{"formula": "YAgSn", "sg": "P6_3mc, no. 186", "xc": "DFT (r2SCAN)", "electron–phonon coupling constant λ": 0.08, "Σλ_ν/λ for the three lowest phonon branches (ν = 1–3) [%]": 20, "superconducting transition temperature [K]": 0.00, "T_c^aniso [K]": 0.00, "renormalized Sommerfeld coefficient γ_0(1 + λ_ep) [mJ/(K² mol of formula units)]": 0.93, "D(E_F) including both spins [per eV per atom]": 0.12}
{"formula": "NiCu3", "sg": "Pm-3m, no. 221", "xc": "DFT (r2SCAN)", "electron–phonon coupling constant λ": 0.10, "Σλ_ν/λ for the three lowest phonon branches (ν = 1–3) [%]": 36, "superconducting transition temperature [K]": 0.00, "T_c^aniso [K]": 0.00, "renormalized Sommerfeld coefficient γ_0(1 + λ_ep) [mJ/(K² mol of formula units)]": 4.8, "D(E_F) including both spins [per eV per atom]": 0.46}
{"formula": "Ti3Mn2Ag", "sg": "P4/mmm, no. 123", "xc": "DFT (r2SCAN)", "electron–phonon coupling constant λ": 0.32, "Σλ_ν/λ for the three lowest phonon branches (ν = 1–3) [%]": 23, "superconducting transition temperature [K]": 0.00, "T_c^aniso [K]": 0.00, "renormalized Sommerfeld coefficient γ_0(1 + λ_ep) [mJ/(K² mol of formula units)]": 9.4, "D(E_F) including both spins [per eV per atom]": 0.50}
{"formula": "Sc3Si5", "sg": "Fdd2", "xc": "DFT (r2SCAN)", "electron–phonon coupling constant λ": 0.36, "Σλ_ν/λ for the three lowest phonon branches (ν = 1–3) [%]": 16, "superconducting transition temperature [K]": 0.19, "T_c^aniso [K]": 0.22, "critical temperature T_c estimated with McMillan's equation [K]": 0.22, "critical temperature T_c estimated with the Allen–Dynes equation [K]": 0.22}